Computed values

formula, space group, system, theory, remark, result
Mg4HfZrTi2O12, R3, -, N12, -, harmonic mean of the directional hole effective masses 2.396 m_0; mixing enthalpy with respect to R3 Mg2ZrTiO6 and R3 Mg2HfTiO6 0.567 meV/atom
CsTiTeSe, No. 9, -, PBEsol, doubtful: the gap is so narrow that the bands may be inverted, harmonic mean of the directional hole effective masses 2.968 m_0
Mg4SnGeO8, No. 8, -, WC, doubtful, harmonic mean of the directional hole effective masses 1.978 m_0
LaLuAl2O6, P4/mmm, -, HSE06, -, harmonic mean of the directional hole effective masses 0.781 m_0; mixing enthalpy with respect to Pm-3m LaAlO3 and Pm-3m LuAlO3 7.077 meV/atom
Sr5Se4Te, I4/m, -, PBEsol, -, harmonic mean of the directional hole effective masses 0.392 m_0; Hill-averaged shear modulus GH 27.31 GPa; VRH Young's modulus 67.59 GPa; elastic constant C11 92.78 GPa; elastic constant C12 22.75 GPa
KNa2YBr3Cl3, P1, -, HSE06, doubtful, harmonic mean of the directional hole effective masses 5.389 m_0
Hf2ZrS4Se2, No. 5, "nanosheet, 2 ML", r²SCAN+D3(BJ), -, harmonic mean of the directional hole effective masses 0.262 m_0
ZrGeSeTe3, Cmc21, "sheet, 1 layer", r²SCAN+D3(BJ)-ATM, -, harmonic mean of the directional hole effective masses 0.417 m_0
Hg3Mg6SeS5Te3, P31m, -, AK13, -, harmonic mean of the directional hole effective masses 0.415 m_0
CsHgBrICl, P21/m, -, GAM, doubtful, harmonic mean of the directional hole effective masses 2.732 m_0
Mg6SSe5, C2/m, -, optB86b-vdW, -, harmonic mean of the directional hole effective masses 0.384 m_0
Sc2BiSbO8, No. 65, -, LDA, -, harmonic mean of the directional hole effective masses 1.629 m_0
Ba4SbTe2Cl, No. 139, -, PBEsol, -, harmonic mean of the directional hole effective masses 0.308 m_0; Hill-averaged shear modulus GH 16.60 GPa; VRH Young's modulus 41.80 GPa; elastic constant C11 76.03 GPa; elastic constant C12 8.04 GPa
NaRhSe2, No. 166, -, LDA, -, harmonic mean of the directional hole effective masses 1.541 m_0
ScGeBiTe4, No. 160, "nanosheet, 1L", r²SCAN+rVV10, -, harmonic mean of the directional hole effective masses 0.386 m_0
Tl2VCl5F, No. 107, -, r2SCAN, -, harmonic mean of the directional hole effective masses 1.196 m_0; max. atomic spin moment ms 1.002 Bohr magnetons
Li2BaGeO4, No. 121, -, r²SCAN+D3(BJ)-ATM, doubtful, harmonic mean of the directional hole effective masses 1.237 m_0
ScBi2Se2S2Cl, No. 8, -, PBEsol, -, harmonic mean of the directional hole effective masses 0.746 m_0; mixing enthalpy with respect to C2/m ScBi2S4Cl and C2/m ScBi2Se4Cl 4.094 meV/atom
Al5GaP4As2, Cm, -, MVS, -, harmonic mean of the directional hole effective masses 0.331 m_0
Ag3Bi3ZrS8, No. 166, -, r²SCAN+rVV10, -, harmonic mean of the directional hole effective masses 0.251 m_0
SrPb2O2Cl2, C2/m, "sheet, 1 layer", rVV10, -, harmonic mean of the directional hole effective masses 5.026 m_0
NaGeF2Br, No. 11, -, PBEsol, doubtful: it relaxed to a cell whose proportions differ from the given one's by over 8%, harmonic mean of the directional hole effective masses 1.247 m_0; max. Γ phonon freq. (computed cell) 451.9 cm-1
Y4N2S2Se, No. 12, -, r2SCAN, -, harmonic mean of the directional hole effective masses 0.629 m_0
ZrPt2S2Se4, Cm, "sheet, 1 layer", optB88-vdW, -, harmonic mean of the directional hole effective masses 0.917 m_0
rock-salt MgSe, Fm-3m, -, MS-B86bl, -, harmonic mean of the directional hole effective masses 0.392 m_0
BeNa2SiSe4, No. 82, -, HSE06, -, harmonic mean of the directional hole effective masses 0.530 m_0
ordered GaSe0.5S0.5, No. 160, -, rev-vdW-DF2, -, harmonic mean of the directional hole effective masses 0.298 m_0
RbTlZn2Sb2, No. 164, -, MS-B86bl, -, harmonic mean of the directional hole effective masses 0.166 m_0
Ag2AlGaS4, No. 12, -, PBEsol, doubtful, harmonic mean of the directional hole effective masses 0.580 m_0
Sr2BiSbV2O10, P1, -, r2SCAN, -, harmonic mean of the directional hole effective masses 1.781 m_0; mixing enthalpy with respect to P-1 SrBiVO5 and P-1 SrSbVO5 -3.238 meV/atom
Cs2HfBr5I, I4mm, -, vdW-DF-cx, -, harmonic mean of the directional hole effective masses 0.840 m_0
InAlSe3, No. 160, -, rVV10, -, harmonic mean of the directional hole effective masses 0.715 m_0; Hill-averaged shear modulus GH 16.12 GPa; VRH Young's modulus 42.02 GPa; elastic constant C11 84.93 GPa; elastic constant C12 29.38 GPa